{"formula": "amorphous Ga-Zn oxide (Ga:Zn = 1:1)", "case": "Ga atom (bonded to 4 O; 3.69 Å from the defect) at interstitial H (charge -1; as H on metal; nearest metals Zn at 1.6 Å, Zn at 1.8 Å, Ga at 2.8 Å, Zn at 2.9 Å and Zn at 2.9 Å)", "xc": "r2SCAN", "remark": "such values missed their lab check; a learned potential made the glass; usually not the lowest form at this charge", "NQCC C_Q for Ga-71 [MHz]": -8.3, "electric-field-gradient (EFG) asymmetry η": 0.86}